{"compound": "Mo3W2Ta3", "space_group": "Immm", "method": "r2SCAN", "partial DOS of Ta 5d states at EF per eV and Ta atom": 0.28, "partial DOS of W 5d states at EF per eV and W atom": 0.31, "partial DOS of Mo 4d states at EF per eV and Mo atom": 0.42}
{"compound": "CuBiS", "space_group": "Pnma", "method": "r2SCAN", "partial DOS of Bi 6s states at EF per eV and Bi atom": 0.001, "partial DOS of Bi 6p states at EF per eV and Bi atom": 0.035, "partial DOS of Cu 3d states at EF per eV and Cu atom": 0.019, "partial DOS of S 3p states at EF per eV and S atom": 0.029}
{"compound": "In3Nb4Y2C3", "space_group": "C2/c", "method": "r2SCAN", "partial DOS of Y 4d states at EF per eV and Y atom": 0.58, "partial DOS of Nb 4d states at EF per eV and Nb atom": 0.74, "partial DOS of In 5s states at EF per eV and In atom": 0.042, "partial DOS of In 5p states at EF per eV and In atom": 0.20, "partial DOS of C 2p states at EF per eV and C atom": 0.080}
{"compound": "RbCd2F6", "space_group": "P-31m", "method": "r2SCAN", "partial DOS of Cd 4d states at EF per eV and Cd atom": 0.45, "partial DOS of F 2p states at EF per eV and F atom": 0.59}
{"compound": "Al2V3C", "space_group": "P4132", "method": "r2SCAN", "partial DOS of V 3d states at EF per eV and V atom": 0.90, "partial DOS of Al 3p states at EF per eV and Al atom": 0.089, "partial DOS of C 2p states at EF per eV and C atom": 0.059}
{"compound": "In2Ga2Sn", "space_group": "C2/m", "method": "r2SCAN", "partial DOS of In 5s states at EF per eV and In atom": 0.12, "partial DOS of In 5p states at EF per eV and In atom": 0.25, "partial DOS of Ga 4s states at EF per eV and Ga atom": 0.096, "partial DOS of Ga 4p states at EF per eV and Ga atom": 0.26, "partial DOS of Sn 5s states at EF per eV and Sn atom": 0.073, "partial DOS of Sn 5p states at EF per eV and Sn atom": 0.38}
{"compound": "ZnNi2B", "space_group": "C2/m", "method": "r2SCAN", "partial DOS of Ni 3d states at EF per eV and Ni atom": 0.40, "partial DOS of Zn 3d states at EF per eV and Zn atom": 0.009, "partial DOS of B 2p states at EF per eV and B atom": 0.20}
{"compound": "Zn2Co2La7", "space_group": "Cmmm", "method": "r2SCAN", "partial DOS of La 5d states at EF per eV and La atom": 1.13, "partial DOS of La 4f states at EF per eV and La atom": 0.12, "partial DOS of Co 3d states at EF per eV and Co atom": 0.48, "partial DOS of Zn 3d states at EF per eV and Zn atom": 0.013}
{"compound": "Nb3Mo5", "space_group": "Imm2", "method": "r2SCAN", "partial DOS of Nb 4d states at EF per eV and Nb atom": 0.39, "partial DOS of Mo 4d states at EF per eV and Mo atom": 0.40}
{"compound": "Al2AuHf", "space_group": "P4/mmm", "method": "r2SCAN", "partial DOS of Hf 5d states at EF per eV and Hf atom": 0.77, "partial DOS of Au 5d states at EF per eV and Au atom": 0.17, "partial DOS of Al 3p states at EF per eV and Al atom": 0.16}
{"compound": "AlAuZr6", "space_group": "P4/mmm", "method": "r2SCAN", "partial DOS of Zr 4d states at EF per eV and Zr atom": 0.90, "partial DOS of Au 5d states at EF per eV and Au atom": 0.13, "partial DOS of Al 3p states at EF per eV and Al atom": 0.18}
{"compound": "Y2Cr2Ge2C", "space_group": "C2/m", "method": "r2SCAN", "partial DOS of Y 4d states at EF per eV and Y atom": 0.37, "partial DOS of Cr 3d states at EF per eV and Cr atom": 0.46, "partial DOS of Ge 4s states at EF per eV and Ge atom": 0.013, "partial DOS of Ge 4p states at EF per eV and Ge atom": 0.12, "partial DOS of C 2p states at EF per eV and C atom": 0.046}
{"compound": "niobium", "space_group": "Fddd", "method": "r2SCAN", "partial DOS of Nb 4d states at EF per eV and Nb atom": 0.94}
{"compound": "GaZnPdRh", "space_group": "P4mm", "method": "r2SCAN", "partial DOS of Rh 4d states at EF per eV and Rh atom": 0.46, "partial DOS of Pd 4d states at EF per eV and Pd atom": 0.19, "partial DOS of Zn 3d states at EF per eV and Zn atom": 0.008, "partial DOS of Ga 4s states at EF per eV and Ga atom": 0.035, "partial DOS of Ga 4p states at EF per eV and Ga atom": 0.28}
{"compound": "hcp indium", "method": "r2SCAN", "partial DOS of In 5s states at EF per eV and In atom": 0.12, "partial DOS of In 5p states at EF per eV and In atom": 0.31}
{"compound": "AgNi2Sr2", "space_group": "Immm", "method": "r2SCAN", "partial DOS of Sr 4d states at EF per eV and Sr atom": 0.28, "partial DOS of Ni 3d states at EF per eV and Ni atom": 0.52, "partial DOS of Ag 4d states at EF per eV and Ag atom": 0.054}